{"formula": "Pb3Zn3V2TeO14", "sg": "P321", "xc": "DFT (r2SCAN)", "electron occupation of the 3d subshell per vanadium atom": 3.0, "band center ε_3d − E_VBM of occupied V states [eV]": -3.10, "electron occupation of the 5s subshell per tellurium atom": 0.7, "band center ε_5s − E_VBM of occupied Te states [eV]": -9.46, "electron occupation of the 5p subshell per tellurium atom": 1.2, "band center ε_5p − E_VBM of occupied Te states [eV]": -5.24}